DFT results

Calculations on a (2 1 0)-oriented surface of MgCu2-type ScFe2 with r²SCAN yield a work function of 3.59 eV.
With r2SCAN+rVV10, we obtain for Cd3MnTe4 (space group Pmm2) a formation energy of -0.52 eV atom⁻¹.
Calculations on Al2CS (space group I-42d) with HSE06 yield a calculated E_g of 2.53 eV.
With HSE06, we obtain for CuHg2BSe4 (space group I-4) a magnetization M of 0.00 μB per atom.
With r2SCAN+rVV10, we obtain for Ba3ZnO4 (space group Pnma) a magnetization M of 0.00 μB per atom.
With r2SCAN+D4, we obtain for a (0001)-oriented surface of Sc2SiI2 (space group R-3m) a work function of 4.55 eV.
Calculations on Ni9SiSb2 (space group P4/mmm) with r²SCAN yield a magnetization M of 0.00 μB per atom.
Calculations on PdTeCl2 (space group P-1) with Boltzmann equation in r2SCAN+rVV10 yield a Wigner coherence term as a fraction of the total lattice thermal conductivity at 300 K (r2SCAN, Boltzmann transport) of 5.00 %, a lattice thermal conductivity anisotropy ratio κ_max/κ_min at 300 K (BTE, r2SCAN) of 4.25, a lattice thermal conductivity along the least conductive direction at 300 K (dispersion-corrected r2SCAN) of 0.88 W/(m K), a mean relative phonon linewidth at 300 K (dispersion-corrected r2SCAN) of 1.9 % and an average lattice thermal conductivity at 300 K from the Boltzmann transport equation with r2SCAN of 2.15 W/(m K).
With r2SCAN+rVV10 with the gap of HSE06, with independent particles, we obtain for Cd4Te3S (space group Pmn21) (gap: HSE06) a film thickness required to reach an optical density of 3 at 193 nm of 49 nm, a film RI at 193 nm of 2.02 and a thin-film extinction coefficient (k) at λ = 193 nm of 2.14.
With r²SCAN, we obtain for the (100) surface of Ba2InSbO6 (space group Fm-3m) a specific surface energy of 1.20 J/m².
Calculations on UIrGe (space group Pnma) with r²SCAN yield a G of 54 GPa and a tensile modulus of 145 GPa.
Calculations on BaCu2Al3 (space group Cmcm) with phonons alone in r2SCAN, at 300 K yield a r2SCAN electron mean free path at 300 K of 15.5 nm.
Calculations on Ta3Mo (space group Cmmm) with the bands' velocities (r2SCAN, with PBEsol's spin-orbit correction) yield a plasma frequency ω_p (r²SCAN, with any spin-orbit correction) of 7.18 eV.
Calculations on V6GeC3 (space group P21/m) with r²SCAN yield an incompressibility of 234 GPa.
With anisotropic Eliashberg theory in r2SCAN, we obtain for Sc5SiSe4 (space group I4/m) a superconducting transition temperature from anisotropic Eliashberg theory in r2SCAN, including any correction for spin-orbit coupling of 0.1 K.
With r2SCAN+U, we obtain for FeV2O6 (space group P-1) a G of 48 GPa and a tensile modulus of 123 GPa.
With a photodiode's simulation (drift-diffusion, with G0W0's gap and AMSET on r2SCAN's bands), we obtain for cubic BaSnO3 (space group Pm-3m) (wavelength: 266, thickness: 1000, diameter: 30, bias: 2, gap: G0W0, bands: semilocal) a photodetector bandwidth of 16.19 GHz, a photodiode quantum efficiency (QE) at 266 nm of 100 %, a bandwidth × quantum efficiency of 16.18 GHz and a J_sat of 3157.6 A/cm².
With r²SCAN, we obtain for MgAl2SiN4 (space group Pmn21) an incompressibility of 199 GPa.
With r2SCAN with independent particles and HSE06's gap, where absorption reaches 1 per μm, we obtain for cristobalite-type BPO4 (space group I-4) (gap: HSE06, wavelength: 589, thickness: 500) (remark: by direct transitions alone, 0.98 eV above the indirect gap) a photon energy at which the absorption coefficient reaches 1 μm⁻¹ of 10.59 eV.
Calculations on Y2Mn5Co12 (space group R-3m) with r²SCAN yield a median-to-maximum ratio of the plasma frequencies along the three principal axes of 0.88, a flat-surface solar absorptance of 38 %, a visible light transmittance of a film 10 nm thick of 19 %, a plasmonic figure of merit −ε′/ε″ at 633 nm of 0.09, a R at 633 nm of 59 % and a 633 nm reflectivity contrast between light polarizations of 0 points.
With HSE06, we obtain for YSbTe (space group Pnma) a calculated E_g of 0.49 eV.
With Boltzmann equation in r2SCAN+U, we obtain for Cu3(PO4)2 (space group P-1) a relative contribution of phonon coherences to the lattice thermal conductivity at 300 K (BTE, r2SCAN+U) of 6.29 % and an average frequency-normalised phonon broadening at 300 K from r2SCAN+U Boltzmann transport calculations of 2.25 %.
With r2SCAN+rVV10, we obtain for SrGa3Ge (space group I4mm) a ρ_calc of 5.79 g cm⁻³, an energy relative to competing phases of 41 meV atom⁻¹, a cohesive energy of 3.44 eV atom⁻¹ and a density of states at the Fermi level of 0.23 per eV per atom.
With r²SCAN, we obtain for a (11-21)-oriented surface of YRu3B2 (space group P6/mmm) a work function of 4.07 eV.